First-principles data

Compound; Symmetry; Functional; Remark; Mixing energy relative to Ti2FeIr2PdZn2 and Ti2FeIr2PdGa2 in the P-4m2 structure [meV atom⁻¹]
orthorhombic GaZn3Pd2Ir4Fe2Ti4; Fmm2; HISS; doubtful: it includes the strain energy of another functional's geometry; -20.55